K2LaNpS4 in P2/m was studied in r2SCAN+rVV10, where its hole effective mass along the b axis equals 2.1 mₑ.